Simulation summary

According to DFT (r2SCAN), Ca2Ni6SnC (space group R-3m) has a formation energy per atom of -0.22 eV/atom.
According to PET-OMat-S+D3(BJ) (machine-learned potential), MgIn2S4 (space group R-3m) has a formation energy per atom of -0.92 eV/atom.